{"formula": "HfCoSi", "sg": "Pnma", "case": "Au_{Co} defect, 1-in-8 replacement", "xc": "r2SCAN meta-GGA", "a [Å]": 6.402, "b lattice parameter [Å]": 3.808, "unit-cell edge length c [Å]": 7.155, "doped-site bond distance d_avg, averaged over the 4 nearest neighbours [Å]": 2.506, "volume change per atom [%]": 2.259}
{"formula": "CrIr3", "sg": "Pm-3m", "xc": "DFT (PBEsol)", "a [Å]": 3.776, "expt.": "a = 3.801 Å (α', ordered Cu3Au type)"}
{"formula": "1T-titanium disulphide", "case": "Fe_{Ti} defect, doped with 11.1% iron", "xc": "r2SCAN+rVV10", "a [Å]": 3.402, "unit-cell edge length c [Å]": 5.718, "doped-site bond distance d_avg, averaged over the 6 nearest neighbours [Å]": 2.397, "volume change per atom [%]": -0.861}
{"formula": "YbCd2", "sg": "P6_3/mmc", "xc": "r2SCAN meta-GGA", "a [Å]": 5.961, "unit-cell edge length c [Å]": 9.426, "expt.": "a = 5.991, c = 9.596 Å (MgZn2 type (C14))"}
{"formula": "CaTiGeO5", "sg": "C2/c", "case": "Ta_{Ti} defect, 1-in-4 replacement", "xc": "r2SCAN meta-GGA", "a [Å]": 6.661, "b lattice parameter [Å]": 8.925, "unit-cell edge length c [Å]": 7.201, "doped-site bond distance d_avg, averaged over the 6 nearest neighbours [Å]": 1.983, "volume change per atom [%]": 1.429}
{"formula": "Cu2SiSeTe2", "sg": "Cmc2_1", "xc": "r2SCAN meta-GGA", "a [Å]": 12.33, "b lattice parameter [Å]": 7.024, "unit-cell edge length c [Å]": 6.693, "ρ_calc [g/cm3]": 5.608, "mean NN distance [Å]": 2.431, "closest atom–atom distance [Å]": 2.376}
{"formula": "Si4CGe3", "sg": "Pmm2", "xc": "r2SCAN meta-GGA", "a [Å]": 3.696, "b lattice parameter [Å]": 7.458, "unit-cell edge length c [Å]": 5.230}
{"formula": "MgZnO2", "sg": "Cm", "xc": "r2SCAN meta-GGA", "a [Å]": 11.75, "b lattice parameter [Å]": 3.264, "unit-cell edge length c [Å]": 7.620}